When ordered Hf0.5Ti0.5Pt [Amm2] is calculated with DFT (r2SCAN), the reflectivity (450 nm) is 50 %, the reflectivity (550 nm) is 53 %, the reflectivity (633 nm) is 57 % and the reflectivity (650 nm) is 57 %. When TiAgB [R-3m] is calculated with DFT (r2SCAN), the reflectivity (450 nm) is 38 %, the reflectivity (550 nm) is 53 %, the reflectivity (633 nm) is 61 % and the reflectivity (650 nm) is 64 %.